Computed values

In0.875Ga0.125As/In0.25Al0.75As0.75Sb0.25 on In0.375Al0.625As(001) was studied in HSE06 with spin–orbit coupling, where its electron barrier from the first layer into the second equals 1.06 eV, its hole barrier from the first layer into the second equals 0.159 eV, its computed first layer's gap equals 0.376 eV and its computed second layer's gap equals 1.60 eV.
Within HSE06 with spin–orbit coupling, the Si0.3125Ge0.625Sn0.0625/Si0.3125Ge0.6875 heterojunction (substrate: Ge(001)) is found to have an electron barrier from the first layer into the second of -0.120 eV, a hole barrier from the first layer into the second of 0.0602 eV, a computed first layer's gap of 0.813 eV and a computed second layer's gap of 0.753 eV.
the In0.625Ga0.375As0.8125P0.1875/In0.3125Al0.6875As heterojunction (substrate: InP(001)) was studied in HSE06 with spin–orbit coupling, where its electron barrier from the first layer into the second equals 0.769 eV, its hole barrier from the first layer into the second equals 0.215 eV, its computed first layer's gap equals 0.725 eV and its computed second layer's gap equals 1.71 eV.
the GaAs0.0625Sb0.9375/AlAs heterojunction (substrate: In0.9625Ga0.0375P(110)) was studied in HSE06 with spin–orbit coupling, where its electron barrier from the first layer into the second equals 0.0729 eV, its hole barrier from the first layer into the second equals 1.35 eV, its computed first layer's gap equals 0.392 eV and its computed second layer's gap equals 1.82 eV.
Within HSE06 with spin–orbit coupling, the In0.25Ga0.75As0.3125P0.6875/In0.375Al0.625P heterojunction (substrate: GaAs(001)) is found to have an electron barrier from the first layer into the second of -0.0908 eV, a hole barrier from the first layer into the second of 0.524 eV, a computed first layer's gap of 1.71 eV and a computed second layer's gap of 2.14 eV.
Within HSE06 with spin–orbit coupling, the In0.5Ga0.5As/Al0.75Ga0.25As0.5Sb0.5 heterojunction (substrate: InP(001)) is found to have an electron barrier from the first layer into the second of 0.960 eV, a hole barrier from the first layer into the second of -0.0542 eV, a computed first layer's gap of 0.652 eV and a computed second layer's gap of 1.56 eV.
the In0.125Ga0.875As0.6875P0.3125/AlAs heterojunction (substrate: GaAs(001)) was studied in HSE06 with spin–orbit coupling, where its electron barrier from the first layer into the second equals 0.0627 eV, its hole barrier from the first layer into the second equals 0.469 eV, its computed first layer's gap equals 1.44 eV and its computed second layer's gap equals 1.97 eV.
the In0.4375Ga0.5625As0.9375Sb0.0625/Al0.5625Ga0.4375As0.375Sb0.625 heterojunction (substrate: InP(001)) was studied in HSE06 with spin–orbit coupling, where its electron barrier from the first layer into the second equals 1.03 eV, its hole barrier from the first layer into the second equals -0.204 eV, its computed first layer's gap equals 0.539 eV and its computed second layer's gap equals 1.37 eV.